crystalline HfW/a-HfO₂ interface, interfacial oxygen 7 nm⁻² | r2SCAN with HSE06 band edges (remark: a learned potential made the glass; doubtful) | Schottky barrier Φ_p 4.065 eV
amorphous SiO2/largely crystalline HfO2 with an oxide layer of 75% Sr and 25% Li | r2SCAN (remark: a learned potential made the glass) | V_th shift -1.219 V | increase in stack thickness 2.085 Å | energy relative to the crystalline oxide, normalised per cation -1.043 eV
Li on top of CdS(0001̄) | r2SCAN | interfacial energy per unit area (γ_int) -4.01 J m⁻²
R-3m SmSI(0001) on Cmc21 Ca3Ti2O7(100) | r2SCAN+rVV10 | W_sep 0.27 J m⁻² | shortest distance across the interface 3.34 Å | interface dipole (ID) 0.03 eV
N_(Ge,Si) at the Ti₅Si₃(0001)/Si₀.₅Ge₀.₅(111) interface, 0.63×10¹⁴ per cm² | r2SCAN (remark: another sort of site lies lower; the contact is strongly strained; the reference site may not be converged; an idealized interface; this method failed its lab check) | segregation energy from bulk Si₀.₅Ge₀.₅ -4.55 eV | segregation energy from bulk Ti₅Si₃ -3.57 eV
TeO₂(101) (P4₁2₁2)/Nb(100) (Im3̄m) | r2SCAN+rVV10 (remark: this method missed its lab check) | high-frequency relative permittivity ε_∞ of the film normal to the interface 5.26
PaAs(100) (Fm3̄m)/SrBi₂Ta₂O₉(100) (Cmc2₁) | r2SCAN+rVV10 | shortest distance across the interface 2.02 Å | interface dipole (ID) -1.67 eV
V₂AlC(0001) (P6₃/mmc)/SrIn₂P₂(0001) (P6₃/mmc) | r2SCAN+rVV10 (remark: this method failed a lab check: work of separation) | W_sep 2.83 J m⁻²